Computed values

We ran vdW-DF-cx on MoN$_2$W (space group P-3m1, No. 164) (remark: doubtful: it includes the strain energy of another functional's geometry) and found that its relative energy vs. the P-6m2 ordering with 12% heteroatomic pairs is -2.972 meV atom⁻¹.